At the rev-vdW-DF2 level, WF6/Rh(111), clean surface (non-dissociative adsorption, θ = 1.01 nm⁻²) shows a shortest W-Rh bond length between adsorbate and surface of 2.38 Å.